Computed values

* elementary step CH2CHCHCHO* + O* → CH2CHCHCO* + OH* on Ru(0001): harmonic transition-state theory on RPBE//rev-vdW-DF2 log10 of the forward rate constant in s⁻¹ (200 °C, per site at unit coverages) -1.2, log10 of the forward rate constant in s⁻¹ (300 °C, per site at unit coverages) 1.3, log10 of the forward rate constant in s⁻¹ (400 °C, per site at unit coverages) 3.1, log10 of the backward rate constant in s⁻¹ (300 °C, per site at unit coverages) 4.0
* SiHOH* → OH* + SiH* on Mo(321): harmonic transition-state theory on r²SCAN+rVV10//rev-vdW-DF2 (remark: the same calculation in rev-vdW-DF2 missed its lab check on barriers; further bonds break past the saddle) log10 of the forward rate constant in s⁻¹ (200 °C) 9.4, log10 of the forward rate constant in s⁻¹ (300 °C) 9.9, log10 of the forward rate constant in s⁻¹ (400 °C) 10.2, log10 of the backward rate constant in s⁻¹ (300 °C, per site at unit coverages) 2.6
* reaction Ir(MeCp)(chd)* + H* → Ir(chd)* + MeCpH* on Ir(211), MeCpH: 1-methylcyclopentadiene, chd: 1,3-cyclohexadiene: harmonic transition-state theory on rev-vdW-DF2 (remark: this method missed its lab check on barriers; the saddle is only one stage's, and another may be higher; DFT didn't follow the whole path) log10 of the forward rate constant in s⁻¹ (200 °C, per site at unit coverages) -11.1, log10 of the forward rate constant in s⁻¹ (300 °C, per site at unit coverages) -6.9, log10 of the forward rate constant in s⁻¹ (400 °C, per site at unit coverages) -4.0, log10 of the backward rate constant in s⁻¹ (300 °C, per site at unit coverages) -15.2
* the reaction SiF* → F* + Si* on Rh(211): harmonic transition-state theory on r²SCAN+rVV10//rev-vdW-DF2 (remark: the same calculation in rev-vdW-DF2 missed its lab check on barriers; the slab's lower magnetic state isn't used) log10 of the forward rate constant in s⁻¹ (200 °C) -7.3, log10 of the forward rate constant in s⁻¹ (300 °C) -3.7, log10 of the forward rate constant in s⁻¹ (400 °C) -1.2, log10 of the backward rate constant in s⁻¹ (300 °C, per site at unit coverages) 5.1